Calculated properties

Calculations on La5ScAs2S (#8) with r2SCAN+rVV10 yield a volume per atom of 28.6 A^3/atom.

With PET-OMAD-S (machine-learned potential), we obtain for neutral interstitial Ag in Au5AgSi (#123) (relative to the pure elements, supercell of 28 atoms) a formation energy E_f of 0.77 eV.